With PBEsol ΔSCF on r2SCAN+rVV10 geometries, we obtain for a surface Hf atom (bonded to 4 F and 4 O; 2.2 Å below the adsorbate-free surface's top heavy atom; one of 2 alike) beside intact adsorbed CoCp(CO)2 on fluorinated m-HfO2(-111) at a coverage of 18.3 F atoms nm⁻² (at a coverage of 0.76/nm²) (remark: its lab check passed, but had no case like this; the surface is metastable, as it has a lower form; a bond of the surface opens; less sure, as electrons probably drifted into a level that the hole pulls down; less sure for a transition metal in a compound) a core-level Hf 4f7/2 binding-energy shift (relative to the substrate's own line) of 0.95 eV.